Calculated properties

GW (G0W0@r2SCAN) run on AuInTe2 in Pccm finished: computed energy band gap = 1.37 eV
HSE12s run on Cs2LiCrBr6 in P-3m1, (11-20) facet, thickness t = 11.2 Å finished: computed energy band gap = 2.74 eV